Calculated properties

Calculations on Ni5Ga6 [Immm] with DFT (r2SCAN) yield a volume of 12.6 Å³/atom.